First-principles data

SnRh₅ [#65] by LDA → theoretical band gap 0.00 eV
Zn₂IrAg [#119], keeping the MgIrZn₂ lattice by PBEsol → density of states within about 0.2 eV of the Fermi level 0.431 states/eV per atom, mean Fermi velocity 6.024 10⁵ m/s, Drude plasma energy (mean over directions) 5.580 eV, Drude plasma energy (in the basal plane) 5.050 eV, Drude plasma energy (along c) 6.511 eV, resistivity times mean free path, ρλ (mean over directions) 10.34 10⁻¹⁶ Ω m²